DFT results

threefold-coordinated F in 3 nm HfO2 on 1.6 nm SiO2 with a −0.2 V dipole by HSE06 trap levels in a Markov noise model with charge-sheet steps -> decimal logarithm of the random telegraph signal noise in µV 2.26